DFT results

Calculations on MoCu5 (space group Cmmm) (at the lattice parameters of MoNi5) with HSEsol yield a theoretical bandgap of 0.00 eV.

Calculations on ordered CdS0.4Te0.6 (space group Imm2) with Stillinger-Weber (force field) yield a B_0 of 49 GPa.

Calculations on B2Al3P2As3 (space group R3m) with r2SCAN yield a harmonic average of the effective mass of holes over crystal directions of 0.297 m0.

Calculations on Hf2PtS2Se4 (space group P3m1) with rVV10 (remark: doubtful: the gap is so narrow that the bands may be inverted) yield a harmonic average of the effective mass of holes over crystal directions of 0.817 m0.

Calculations on AgBiSTe (space group R3m) with r2SCAN yield a mass density of 7.682 g cm⁻³, an average nearest-neighbor distance of 2.879 angstrom, a unit-cell parameter a of 4.221 angstrom, a cell parameter along the c axis of 20.03 angstrom and a mean distance between the silver site and the 3 closest atoms of 2.770 angstrom.

With HSE06, we obtain for VMnAl (space group I4mm) (remark: without LO-TO splitting) a highest Γ-point phonon frequency of 438 cm-1.

With r2SCAN, we obtain for TaAl2Cu (space group P4/mmm) a ρλ figure of merit for basal-plane transport of 16.83 10⁻¹⁶ Ω m² and a c-axis resistivity–mean free path product of 13.95 10⁻¹⁶ Ω m².

Calculations on Ba2AgAuSb2 (space group Pc) (uniaxial ε_[100] = +1%, ε_⊥ = 0) with PBEsol yield an E_strained − E_unstrained of 0.693 meV per atom and a σ (uniaxial, tension positive) of 0.720 GPa.

Calculations on TiPtZn (space group P4/nmm) with HSE06 yield a lowest q = 0 optical phonon frequency ν_opt (minus sign if imaginary) of 83.42 cm-1.

With PBEsol, we obtain for CdAlSiN3 (space group P21) (-1.5% biaxial strain in the (100) plane) a lowest q = 0 optical phonon frequency ν_opt (minus sign if imaginary) of 112.8 cm-1.

Calculations on Ba2ZnGe (space group Amm2) with MS2 yield an E_f of -0.36 eV atom⁻¹.

With MACE-MPA-0 (machine-learned potential), we obtain for Ba2Ca2P2O (space group I4/mmm) a cell volume per atom of 26.1 A^3/atom.